Simulation summary

| Compound | Symmetry | Case | Theory | Electron conductivity effective mass [m0] |
|---|---|---|---|---|
| potassium gold antimonide (K$_2$AuSb) | Cmcm | carriers: electrons | a thermal average over PBEsol's bands (fitted to HSE06's, with spin-orbit coupling) | 0.35 |